Crystal	System	Theory	Transition-state Al–H distance (reacting atoms) [angstrom]	Transition-state Al–Cu distance (reacting atoms) [angstrom]	Transition-state H–Cu distance (reacting atoms) [angstrom]
clean (111) surface of copper	reaction AlHMe2 → AlMe2* + H* (AlHMe2 = hydridodimethylaluminium) at a full inhibitor layer of butanethiol (bound by BuSH → C4H9S* + ½ H2; 6.1 per nm²), surface cell area 1.48 nm²	r2SCAN+rVV10	2.18	2.87	2.62